Simulation summary

At the DFT-PBE level, bronze-phase TiO₂ shows a bulk modulus B of 179 GPa. When TiO2 (rutile, P42/mnm) is measured, the bulk modulus is 222 GPa (isothermal, K' fixed at 4, high-pressure compression).
At the DFT-PBEsol level, triclinic HfCuF₆ (space group P1̄) (+4.5% shear strain between [100] and [010]) shows a mean distance to the closest neighbouring atom of 1.970 Å, a shortest F nearest-neighbour distance of 1.934 Å and a longest center-to-vertex distance in the F coordination polyhedron of 2.079 Å.
According to SevenNet-l3i5 (machine-learned potential), hexagonal GaYSi (space group P6̄2m) has an atomic volume of 20 A^3/atom.
At the DFT-PBEsol level, In3AsSb2 (space group P3m1) (+1.5% biaxial strain in the (0001) plane, other dimensions held) shows an electronic density of states near the Fermi level (within about 0.2 eV) of 0.047 states/eV per atom, an energy relative to the unstrained structure of 4.827 meV per atom and a direction-averaged in-plane stress σip (positive for tension) of 1.537 GPa.